Simulation summary

At the ωB97X-D3(BJ) level, the reactant adduct in the vapor-phase ligand-exchange step HfH(CH₃O)₃ + AlH₃ → HfH₂(CH₃O)₂ + AlH₂(CH₃O) (singlet state) shows a length of the Hf–O bond that is cleaved in the reaction of 1.91 Å, a Mayer bond order for the hafnium–oxygen bond that undergoes cleavage in the reaction of 1.08, a length of the Al–H bond that is cleaved in the reaction of 1.68 Å, a Mayer bond order for the aluminum–hydrogen bond that undergoes cleavage in the reaction of 0.56, a hafnium–hydrogen distance for the bond that the reaction forms of 2.07 Å and a Mayer bond order for the hafnium–hydrogen bond established in the course of the reaction of 0.37. According to B3LYP-D4/C-PCM, the first transition state for cleavage of the Hf–O bond in the HfO₂ cluster model Hf(OH)F₂-OHf(OH)₃ by HF₂⁻ in aqueous solution (3 further explicit waters, etchant at 1 mol/L, a path on which the metal first binds the new group; at this point: Hf-F forms and H transfer) has a distance between the central Hf and the leaving O of 2.161 Å, a magnitude of the imaginary vibrational frequency of 72 cm^-1, an interatomic distance r(Hf-F) for the developing bond of 3.161 Å and an angle between the forming bond and the leaving-group bond of 68 deg.